Simulation summary

With r2SCAN meta-GGA, we obtain for OSSc2 (R-3m) a density of 4.03 g/cm³, an energy above competing phases of 162 meV/atom, a cohesive energy of 5.97 eV/atom and a states at Fermi level of 0.13 per eV per atom.
With DFT (PBEsol), we obtain for MgZr2S4 (P2/m) a density of 4.10 g/cm³ and a states at Fermi level of 0.38 per eV per atom.
Calculations on rock-salt CaO (Fm-3m) with r²SCAN+rVV10 yield a density of 3.41 g/cm³, an energy above competing phases of -976 meV/atom and a cohesive energy of 5.81 eV/atom. Experiment gives CaO (Fm-3m) a density of 3.35 g/cm³ (halite, calculated from molar volume) and a cohesive energy of 254.7 kcal/mol (experimental atomization energy per formula unit).
With r²SCAN+rVV10, we obtain for Mo2O7Tl2 (C2/c) a density of 6.01 g/cm³, an energy above competing phases of 43 meV/atom and a cohesive energy of 5.15 eV/atom.
With r2SCAN meta-GGA, we obtain for CaHfLi2O4 (I-4m2) a density of 5.24 g/cm³, an energy above competing phases of 54 meV/atom and a cohesive energy of 5.88 eV/atom.
With r2SCAN meta-GGA, we obtain for LaTeI (Pmmn) a density of 4.78 g/cm³, an energy above competing phases of 37 meV/atom and a cohesive energy of 4.29 eV/atom.
With r²SCAN+rVV10, we obtain for BrINa2 (R-3m) a density of 3.60 g/cm³, an energy above competing phases of 12 meV/atom and a cohesive energy of 2.92 eV/atom.
Calculations on Na2O5PbSr2 (C2/m) with r2SCAN meta-GGA yield a density of 5.62 g/cm³, an energy above competing phases of 44 meV/atom and a cohesive energy of 4.32 eV/atom.
With r2SCAN meta-GGA, we obtain for RuOsB2 (P-3m1) a density of 12.74 g/cm³, an energy above competing phases of 62 meV/atom, a cohesive energy of 6.92 eV/atom and a states at Fermi level of 0.51 per eV per atom.
Calculations on NdYSbTe3 (Pmm2) with r²SCAN+rVV10 yield a density of 6.98 g/cm³, an energy above competing phases of 33 meV/atom and a states at Fermi level of 0.13 per eV per atom.
With r2SCAN meta-GGA, we obtain for AlKSn (P-6m2) a density of 3.00 g/cm³, an energy above competing phases of 61 meV/atom and a cohesive energy of 2.76 eV/atom.
With rev-vdW-DF2, we obtain for F2Sn (Cmcm) a density of 4.75 g/cm³. In experiments on F2Sn (monoclinic, C2/c), the density is 4.85 g/cm³.
Calculations on As2Pd2Sr (I4/mmm) with r2SCAN meta-GGA yield a density of 7.52 g/cm³, an energy above competing phases of 1 meV/atom, a cohesive energy of 3.99 eV/atom and a states at Fermi level of 0.37 per eV per atom.
With r2SCAN meta-GGA, we obtain for CsS3Y2 (P-3m1) a density of 4.31 g/cm³, an energy above competing phases of 11 meV/atom, a cohesive energy of 5.14 eV/atom and a states at Fermi level of 0.24 per eV per atom.
Calculations on CaNaSb (Pnma) with r²SCAN+rVV10 yield a density of 3.57 g/cm³, an energy above competing phases of -46 meV/atom and a cohesive energy of 3.01 eV/atom.
With r²SCAN+rVV10, we obtain for MgN3SbZn (Cmc21) a density of 5.37 g/cm³, an energy above competing phases of 40 meV/atom and a cohesive energy of 3.73 eV/atom.
With r²SCAN+rVV10, we obtain for MgO4Se (Cmcm) a density of 3.90 g/cm³, an energy above competing phases of -80 meV/atom and a cohesive energy of 4.27 eV/atom.
Calculations on BaPd3Zn2 (Cmmm) with r2SCAN meta-GGA yield a density of 8.51 g/cm³, an energy above competing phases of 86 meV/atom, a cohesive energy of 3.45 eV/atom and a states at Fermi level of 0.22 per eV per atom.
With r²SCAN+rVV10, we obtain for Hf4CNCl4 (P2/m) a density of 8.38 g/cm³, an energy above competing phases of 44 meV/atom, a cohesive energy of 6.26 eV/atom and a states at Fermi level of 0.31 per eV per atom.
Calculations on BiPtS (P213) with r2SCAN meta-GGA yield a density of 11.30 g/cm³, an energy above competing phases of 57 meV/atom, a cohesive energy of 4.00 eV/atom and a states at Fermi level of 0.47 per eV per atom.
With r2SCAN meta-GGA, we obtain for Li5P (P6/mmm) a density of 1.28 g/cm³, an energy above competing phases of 86 meV/atom, a cohesive energy of 2.32 eV/atom and a states at Fermi level of 0.07 per eV per atom.
Calculations on As3KMg4 (R-3m) with r²SCAN+rVV10 yield a density of 3.02 g/cm³, an energy above competing phases of 19 meV/atom and a cohesive energy of 2.96 eV/atom.
With DFT (PBE), we obtain for Mg2Pd (Pnma) a density of 4.77 g/cm³, an energy above competing phases of 11 meV/atom, a cohesive energy of 2.76 eV/atom and a states at Fermi level of 0.37 per eV per atom.
Calculations on La4O15SrTi4 (P321) with DFT (PBEsol) yield a density of 6.20 g/cm³.